DFT results

Within r2SCAN, an O atom (bonded to 1 Ga and 3 Zn; 3.61 Å from the defect) at interstitial H (charge -1; as H on metal; nearest metals Ga at 1.6 Å, Zn at 3.1 Å, Zn at 3.2 Å, Ga at 3.2 Å and Zn at 3.3 Å) in low-density non-crystalline InGaZnO4 (mass density 5.24 g/cm³) (remark: not checked against measurements; a learned potential made the glass; usually not the lowest form at this charge; without the cell's charged background, about 0.2 eV higher per unit of positive charge; with the core hole its sign may differ) is found to have an initial-state O 1s core-level shift (CLS) from the mean O binding energy in the defect-free film of 0.20 eV and an initial-state chemical shift of the O 1s XPS binding energy from the same atom's defect-free value of -0.08 eV.
Within r2SCAN, an O atom (bonded to 3 In; 2.89 Å from the defect) at interstitial H (charge +1; as a hydroxyl; nearest metals Ga at 2.4 Å, In at 2.5 Å, Zn at 2.8 Å, Ga at 2.9 Å and In at 3.4 Å) in a-In–Ga–Zn–O with cation ratio In:Ga:Zn = 2:2:1 (remark: not checked against measurements; a learned potential made the glass; without the cell's charged background, about 0.2 eV higher per unit of positive charge; with the core hole its sign may differ) is found to have an initial-state O 1s core-level shift (CLS) from the mean O binding energy in the defect-free film of -0.53 eV and an initial-state chemical shift of the O 1s XPS binding energy from the same atom's defect-free value of 0.10 eV.
An O atom (bonded to 1 In and 2 Ga; 2.07 Å from the defect) at interstitial H (charge -1; as a hydroxyl; nearest metals In at 2.6 Å, In at 2.7 Å, Ga at 2.8 Å, In at 2.8 Å and In at 3.0 Å) in amorphous In-Ga-O with In:Ga = 1:1 was studied in r2SCAN (remark: not checked against measurements; a learned potential made the glass; the structure isn't a minimum in HSE06; metals trap two of the electrons, and in HSE06 such forms are almost never as stable as charge +1; includes a lasting rearrangement of the glass; without the cell's charged background, about 0.2 eV higher per unit of positive charge; with the core hole its sign may differ), where its initial-state O 1s core-level shift (CLS) from the mean O binding energy in the defect-free film equals 0.37 eV and its initial-state chemical shift of the O 1s XPS binding energy from the same atom's defect-free value equals 0.32 eV.
Within r2SCAN, an O atom (bonded to 4 In; 2.82 Å from the defect) at interstitial H (charge +1; as a hydroxyl; nearest metals Ga at 2.4 Å, In at 2.6 Å, In at 2.6 Å, Zn at 2.7 Å and In at 2.8 Å) in amorphous In-Ga-Zn oxide (In:Ga:Zn = 3:1:2) (remark: not checked against measurements; a learned potential made the glass; without the cell's charged background, about 0.2 eV higher per unit of positive charge; with the core hole its sign may differ) is found to have an initial-state O 1s core-level shift (CLS) from the mean O binding energy in the defect-free film of 0.55 eV and an initial-state chemical shift of the O 1s XPS binding energy from the same atom's defect-free value of 0.07 eV.
Within r2SCAN, an O atom (bonded to 2 Ga and 1 Zn; 3.65 Å from the defect) at an O vacancy holding one H (charge +1; as H on metal; the missing O was bonded to 1 In, 1 Ga and 1 Zn; nearest metals Ga at 1.8 Å, Zn at 1.9 Å, In at 2.2 Å, In at 3.5 Å and Ga at 3.5 Å) in a-In–Ga–Zn–O with cation ratio In:Ga:Zn = 2:1:2 (remark: not checked against measurements; a learned potential made the glass; without the cell's charged background, about 0.2 eV higher per unit of positive charge; with the core hole its sign may differ) is found to have an initial-state O 1s core-level shift (CLS) from the mean O binding energy in the defect-free film of 0.20 eV and an initial-state chemical shift of the O 1s XPS binding energy from the same atom's defect-free value of 0.03 eV.
Within r2SCAN, an O atom (bonded to 2 In and 2 Zn; to 2 In and 1 Zn without the defect; 3.48 Å from the defect) at an O vacancy (charge 0; the missing O was bonded to 2 In and 2 Zn; nearest metals Zn at 1.5 Å, In at 1.9 Å, In at 2.4 Å, Zn at 2.6 Å and Zn at 3.0 Å) in amorphous In-Zn-O with In:Zn = 1:3 (remark: not checked against measurements; a learned potential made the glass; it may ionize in a larger cell; includes a lasting rearrangement of the glass; with the core hole its sign may differ) is found to have an initial-state O 1s core-level shift (CLS) from the mean O binding energy in the defect-free film of -0.57 eV and an initial-state chemical shift of the O 1s XPS binding energy from the same atom's defect-free value of 0.17 eV.
Within r2SCAN, an O atom (bonded to 4 In; 2.95 Å from the defect) at an O vacancy (charge +2; the missing O was bonded to 2 In and 1 Ga; nearest metals In at 2.5 Å, In at 2.6 Å, Ga at 2.9 Å, Ga at 3.1 Å and In at 3.5 Å) in amorphous In-Ga-O with In:Ga = 3:1 (remark: not checked against measurements; a learned potential made the glass; without the cell's charged background, about 0.2 eV higher per unit of positive charge; with the core hole its sign may differ) is found to have an initial-state O 1s core-level shift (CLS) from the mean O binding energy in the defect-free film of 0.69 eV and an initial-state chemical shift of the O 1s XPS binding energy from the same atom's defect-free value of 0.17 eV.
An O atom (neighbours Zn at 1.93 Å (which has 4 O), Zn at 1.96 Å (5 O), In at 2.01 Å (5 O), Zn at 2.07 Å (5 O)) in amorphous In-Zn-O with In:Zn = 2:1 (sample 2, generated by quenching, no defect introduced) was studied in r2SCAN (remark: not checked against measurements; a learned potential made the glass), where its initial-state O 1s core-level shift (CLS) from the mean O binding energy in the defect-free film equals -0.27 eV.